DFT results

r2SCAN on r2SCAN+rVV10 geometries gives a surface Si atom (bonded to 5 O; 2.0 Å below the adsorbate-free surface's top heavy atom) beside intact adsorbed BF3 on dried amorphous SiO2, with strained, exposed Si and 1.4 free OH per nm² (coverage 0.69 per nm²) (remark: one small patch, and a learned potential made the glass; the surface is metastable, as it has a lower form; at best metastable, as a reacted form is lower) a Bader atomic charge q(Si) in the electronic ground state of 3.21 e and a Bader charge of Si with the core hole (hole charge included) of 3.28 e.
r2SCAN on r2SCAN+rVV10 geometries predicts that a Si atom (bonded to O and 3 C) of intact adsorbed SiMe3(OMe) on clean (010) face of orthorhombic NiSi (Pnma, shortest axis b) (coverage 0.89 per nm²) (remark: the thin slab distorts; the surface is metastable, as it has a lower form; the hole is probably overscreened in this small cell) has a Bader charge of Si with the core hole (hole charge included) of 2.11 e and an adsorbate Bader electron gain in the core-hole state (overstates charge transfer) of 0.42.
r2SCAN on r2SCAN+rVV10 geometries predicts that a surface Si atom (bonded to H and 3 Si; 0.3 Å below the adsorbate-free surface's top heavy atom) beside reacted trisilylamine (split into H8NSi3 (on Si) and H (on Si)) on clean (100) surface of silicon with p(2×2) ordering of buckled dimers (coverage 0.85 per nm²) (remark: other products may be lower) has a Bader atomic charge q(Si) in the electronic ground state of 0.60 e and a Bader charge of Si with the core hole (hole charge included) of -0.69 e.
r2SCAN on r2SCAN+rVV10 geometries gives a Si atom (in Cl3Si; bonded to 3 Cl, and to N of the surface) of reacted SiCl4 (split into Cl3Si (on N and Si) and Cl (on Si)) on bare (0001)-oriented β-Si$_{3}$N$_{4}$ surface (coverage 0.67 per nm²) (remark: the surface is metastable, as it has a lower form; other products may be lower) a Bader atomic charge q(Si) in the electronic ground state of 2.93 e, a Bader charge of Si with the core hole (hole charge included) of 2.46 e and an adsorbate Bader electron gain in the core-hole state (overstates charge transfer) of 0.46.